Simulation summary

1. glassy HfSiO4, reaction Si-O + H2S → Si-SH + H-O of one molecule with one Si-O bond, reaction product at one 1.6 Å bond chosen for a low-energy saddle point, where the attacked Si had 4 O neighbours and the leaving O had 2 Si, its other bond lying at 130° to this one: r²SCAN+rVV10 (remark: a learned potential made the glass; the molecule splits at another bond first; the attacked bond doesn't fully break) net Bader charge of the silicon atom under attack 3.14 e, Bader charge on the leaving O atom -1.54 e, Bader charge on the S atom of the molecule -0.67 e, QTAIM charge of the transferred H atom 0.67 e
2. amorphous SiO2 with one OH group to six Si (modelled as Si36O75H6), reaction Si-O + H2S → Si-SH + H-O of one molecule with one Si-O bond, at one 1.61 Å bond picked for a low product, with the attacked Si bonded to 4 O, and the leaving O to 2 Si at an angle of 141° to the bond, before the molecule comes: r²SCAN+rVV10 (remark: the glass is a bond-switching model) net Bader charge of the silicon atom under attack 3.27 e, Bader charge on the leaving O atom -1.64 e
3. methylated silica glass (SiCOH) with three Si atoms per methyl group (simulation cell Si30C10O55H30), reaction Si-O + HBr → Si-Br + H-O of one molecule with one Si-O bond, initial state with the molecule next to one representative site: d(Si–O) = 1.61 Å, ∠Si–O–Si = 138°, attacked Si neighbors 4 O, leaving O neighbors 2 Si: r²SCAN+rVV10 (remark: the glass is a bond-switching model) net Bader charge of the silicon atom under attack 3.26 e, Bader charge on the leaving O atom -1.64 e, Bader charge on the Br atom of the molecule -0.20 e, QTAIM charge of the transferred H atom 0.19 e
4. a-SiBCN (8 at.% H, Si28B24N54C8H10 supercell), reaction Si-N + CH3OH → Si-OCH3 + H-N of one molecule with one Si-N bond, at the transition state for one representative 1.78 Å Si–N bond, attacked Si coordinated by 4 N, leaving N by 3 Si at 111° and 122° to that bond: r²SCAN+rVV10 (remark: the glass is a bond-switching model; other bonds change too) net Bader charge of the silicon atom under attack 3.07 e, Bader charge on the leaving N atom -2.20 e, Bader charge on the O atom of the molecule -1.36 e, QTAIM charge of the transferred H atom 0.58 e
5. silicon-rich a-SiN:H ([H] = 13 at.%, cell composition Si52N56H16), reaction Si-H + H2 → Si-H + H2 of one molecule with one Si-H bond, at one 1.49 Å bond picked for a low transition state, with the attacked Si bonded to 1 H, 2 N and 1 Si, and the leaving H to 1 Si, at the transition state: r²SCAN+rVV10 (remark: the glass is a bond-switching model; other bonds change too) net Bader charge of the silicon atom under attack 2.39 e, Bader charge on the leaving H atom -0.48 e, QTAIM charge of the molecule's attacking H atom -0.35 e, QTAIM charge of the transferred H atom 0.09 e
6. H12Si108 model of a-Si:H with 10% H, reaction Si-Si + CH3OH → Si-OCH3 + H-Si of one molecule with one Si-Si bond, at one 2.45 Å bond picked for a low transition state, with the attacked Si bonded to 1 H and 3 Si, and the leaving Si to 4 Si at angles of 109°, 119° and 122° to the bond, with the molecule beside it, before it reacts: r²SCAN+rVV10 (remark: a learned potential made the glass) net Bader charge of the silicon atom under attack 0.48 e, Bader charge on the leaving Si atom 0.02 e, Bader charge on the O atom of the molecule -1.19 e, QTAIM charge of the transferred H atom 0.60 e
7. carbon-bridged OSG (SiCOH) with bridging CH2:O = 1:3 (model Si32C16O48H32), reaction Si-O + CH3OH → Si-OCH3 + H-O of one molecule with one Si-O bond, at one 1.64 Å bond picked for a low transition state, with the attacked Si bonded to 3 O and 1 C, and the leaving O to 2 Si at an angle of 131° to the bond, before the molecule comes: r²SCAN+rVV10 (remark: the glass is a bond-switching model) net Bader charge of the silicon atom under attack 3.14 e, Bader charge on the leaving O atom -1.64 e
8. amorphous SiC:H with a hydrogen content of 42 at.% (simulation cell Si40C44H60), reaction Si-C + HCl → Si-Cl + H-C of one molecule with one Si-C bond, at one 1.88 Å bond picked for a low transition state, with the attacked Si bonded to 3 C and 1 Si, and the leaving C to 2 H and 2 Si at angles of 111°, 111° and 112° to the bond, at the transition state: r²SCAN+rVV10 (remark: the glass is a bond-switching model) net Bader charge of the silicon atom under attack 1.80 e, Bader charge on the leaving C atom -1.11 e, Bader charge on the Cl atom of the molecule -0.71 e, QTAIM charge of the transferred H atom 0.18 e
9. silicon oxycarbide (amorphous, 9 at% C, 0 at% H, model formula Si42C10O64), reaction Si-O + CH3OH → Si-OCH3 + H-O of one molecule with one Si-O bond, unperturbed host, one bond chosen as typical (1.67 Å): attacked Si coordinated by 3 O and 1 C, leaving O by 2 Si, angle to the bond 131°: r²SCAN+rVV10 (remark: the glass is a bond-switching model) net Bader charge of the silicon atom under attack 3.09 e, Bader charge on the leaving O atom -1.62 e
10. borosilicate glass with four B to 15 Si (modelled as Si30B8O72), reaction Si-O + HCl → Si-Cl + H-O of one molecule with one Si-O bond, at one 1.61 Å bond picked as typical, with the attacked Si bonded to 4 O, and the leaving O to 2 Si at an angle of 144° to the bond, before the molecule comes: r²SCAN+rVV10 (remark: the glass is a bond-switching model) net Bader charge of the silicon atom under attack 3.28 e, Bader charge on the leaving O atom -1.63 e
11. a-SiOCN (11 at.% H, Si40O40N18C10H14 supercell), reaction Si-N + CH3OH → Si-OCH3 + H-N of one molecule with one Si-N bond, at one 1.75 Å bond picked for a low product, with the attacked Si bonded to 2 O and 2 N, and the leaving N to 3 Si at angles of 125° and 126° to the bond, in the product: r²SCAN+rVV10 (remark: the glass is a bond-switching model) net Bader charge of the silicon atom under attack 3.21 e, Bader charge on the leaving N atom -2.01 e, Bader charge on the O atom of the molecule -1.38 e, QTAIM charge of the transferred H atom 0.47 e
12. glassy Y2Si2O7, reaction Si-O + HF → Si-F + H-O of one molecule with one Si-O bond, at one 1.57 Å bond picked for a low transition state, with the attacked Si bonded to 4 O, and the leaving O to 1 Si and 2 Y at angles of 125° and 140° to the bond, with the molecule beside it, before it reacts: r²SCAN+rVV10 (remark: a learned potential made the glass; other bonds change too) net Bader charge of the silicon atom under attack 3.23 e, Bader charge on the leaving O atom -1.56 e, Bader charge on the F atom of the molecule -0.82 e, QTAIM charge of the transferred H atom 0.74 e
13. normal-density amorphous SiO2 generated by bond switching, reaction Si-O + HBr → Si-Br + H-O of one molecule with one Si-O bond, after reaction, site: 1.63 Å Si–O bond selected for low product energy, Si coordinated by 4 O, leaving O by 2 Si, angle to the bond 133°: r²SCAN+rVV10 (remark: the glass is a bond-switching model) net Bader charge of the silicon atom under attack 3.14 e, Bader charge on the leaving O atom -1.46 e, Bader charge on the Br atom of the molecule -0.68 e, QTAIM charge of the transferred H atom 0.65 e
14. Si22C22O33H66 supercell representing low-k OSG (SiCOH) with one terminal methyl per Si, reaction Si-CH3 + CH3OH → Si-OCH3 + CH4 of one molecule with one Si-CH3 bond, one representative 1.84 Å Si–C bond, first shell of attacked Si: 3 O + 1 C, of leaving C: 3 H + 1 Si at 110°, 111° and 112° from the bond, values for the reacted structure: r²SCAN+rVV10 (remark: the glass is a bond-switching model) net Bader charge of the silicon atom under attack 3.26 e, Bader charge on the O atom of the molecule -1.39 e
15. amorphous Si44O66 cell representing SiOₓ at x = 1.5, reaction Si-O + HCl → Si-Cl + H-O of one molecule with one Si-O bond, at one 1.66 Å bond picked for a low transition state, with the attacked Si bonded to 3 O and 1 Si, and the leaving O to 2 Si at an angle of 121° to the bond, at the transition state: r²SCAN+rVV10 (remark: the glass is a bond-switching model; a higher saddle may lie on the way) net Bader charge of the silicon atom under attack 2.05 e, Bader charge on the leaving O atom -1.46 e, Bader charge on the Cl atom of the molecule -0.75 e, QTAIM charge of the transferred H atom 0.65 e
16. organosilicate glass (SiCOH) in porous form (methyl:Si = 2:3, cell formula Si27C18O45H54), reaction Si-O + CH3OH → Si-OCH3 + H-O of one molecule with one Si-O bond, unreacted molecule next to one representative bond, d(Si–O) = 1.62 Å, ∠Si–O–Si = 139°, attacked Si bound to 3 O + 1 C, leaving O to 2 Si: r²SCAN+rVV10 (remark: the glass is a bond-switching model) net Bader charge of the silicon atom under attack 3.15 e, Bader charge on the leaving O atom -1.64 e, Bader charge on the O atom of the molecule -1.17 e, QTAIM charge of the transferred H atom 0.62 e
17. glassy Hf2Si2O5N2, reaction Si-O + HBr → Si-Br + H-O of one molecule with one Si-O bond, after reaction at a typical Si–O bond with length 1.67 Å and Si–O–Si angle 129°, attacked Si initially having 2 O and 2 N neighbors, leaving O having 2 Si: r²SCAN+rVV10 (remark: a learned potential made the glass; other bonds change too) net Bader charge of the silicon atom under attack 3.01 e, Bader charge on the leaving O atom -1.48 e, Bader charge on the Br atom of the molecule -0.68 e, QTAIM charge of the transferred H atom 0.62 e
18. glassy MgSiO3, reaction Si-O + H2 → Si-H + H-O of one molecule with one Si-O bond, at one 1.62 Å bond picked for a low product, with the attacked Si bonded to 4 O, and the leaving O to 1 Si and 2 Mg at angles of 91° and 170° to the bond, in the product: r²SCAN+rVV10 (remark: a learned potential made the glass; other bonds change too) net Bader charge of the silicon atom under attack 3.11 e, Bader charge on the leaving O atom -1.43 e, QTAIM charge of the molecule's attacking H atom -0.75 e, QTAIM charge of the transferred H atom 0.61 e
19. phosphosilicate glass with one P to eight Si (modelled as Si32P4O74), reaction Si-O + H2S → Si-SH + H-O of one molecule with one Si-O bond, at one 1.61 Å bond picked as typical, with the attacked Si bonded to 4 O, and the leaving O to 2 Si at an angle of 158° to the bond, with the molecule beside it, before it reacts: r²SCAN+rVV10 (remark: the glass is a bond-switching model) net Bader charge of the silicon atom under attack 3.27 e, Bader charge on the leaving O atom -1.64 e, Bader charge on the S atom of the molecule 0.02 e, QTAIM charge of the transferred H atom 0.02 e